Within PBEsol on r2SCAN geometries, solute Ca atoms in Ni3Si (trinickel silicide) (space group No. 221) (element-rich limits at μ_i = μ_i(pure element) or where a vacancy formation energy reaches zero, other compounds neglected) (remark: the same calculation in r2SCAN missed its lab check; this route is in doubt) is found to have an equilibrium E_a for Ni-vacancy-assisted diffusion from the ground-state site, Ni-rich of 4.13 eV and an equilibrium activation energy for diffusion by the Ni vacancy mechanism, relative to its most stable site (Si-rich limit) of 1.66 eV.

Within r²SCAN, dissolved Y in NiAl (space group Pm-3m) (rich limits set by the pure elements or spontaneous vacancies, ignoring other compounds) (remark: this method missed its lab check; may not be converged with the cell's size; this route is in doubt) is found to have an equilibrium E_a for Ni-vacancy-assisted diffusion from the ground-state site, Ni-rich of 6.36 eV and an equilibrium activation energy for diffusion by the Ni vacancy mechanism, relative to its most stable site (Al-rich limit) of 3.18 eV.

Dissolved Y in Ni2Si (space group Pnma) (rich limits set by the pure elements or spontaneous vacancies, ignoring other compounds) was studied in RPBE on r2SCAN geometries (remark: the same calculation in r2SCAN missed its lab check; this route is in doubt), where its equilibrium E_a for Ni-vacancy-assisted diffusion from the ground-state site, Ni-rich equals 3.49 eV and its equilibrium activation energy for diffusion by the Ni vacancy mechanism, relative to its most stable site (Si-rich limit) equals 1.32 eV.

Solute Pd atoms in Ni2Al3 (space group No. 164) (element-rich limits at μ_i = μ_i(pure element) or where a vacancy formation energy reaches zero, other compounds neglected) was studied in optB86b-vdW on r2SCAN geometries (remark: the same calculation in r2SCAN missed its lab check; this route is in doubt), where its equilibrium E_a for Ni-vacancy-assisted diffusion from the ground-state site, Ni-rich equals 4.35 eV, its equilibrium activation energy for diffusion by the Al vacancy mechanism, relative to its most stable site (Ni-rich limit) equals 2.79 eV, its equilibrium activation energy for diffusion by the Ni vacancy mechanism, relative to its most stable site (Al-rich limit) equals 2.78 eV and its equilibrium E_a for Al-vacancy-assisted diffusion from the ground-state site, Al-rich equals 6.37 eV.

Within optB86b-vdW on r2SCAN geometries, solute Rh atoms in NiSi (nickel monosilicide) (space group No. 62) (element-rich limits at μ_i = μ_i(pure element) or where a vacancy formation energy reaches zero, other compounds neglected) (remark: the same calculation in r2SCAN missed its lab check) is found to have an equilibrium E_a for Ni-vacancy-assisted diffusion from the ground-state site, Ni-rich of 4.36 eV and an equilibrium activation energy for diffusion by the Ni vacancy mechanism, relative to its most stable site (Si-rich limit) of 3.38 eV.

Within PBEsol on r2SCAN geometries, solute Os atoms in NiSi2 (nickel disilicide) (space group No. 225) (element-rich limits at μ_i = μ_i(pure element) or where a vacancy formation energy reaches zero, other compounds neglected) (remark: the same calculation in r2SCAN missed its lab check) is found to have an equilibrium E_a for Ni-vacancy-assisted diffusion from the ground-state site, Ni-rich of 6.80 eV and an equilibrium activation energy for diffusion by the Ni vacancy mechanism, relative to its most stable site (Si-rich limit) of 5.45 eV.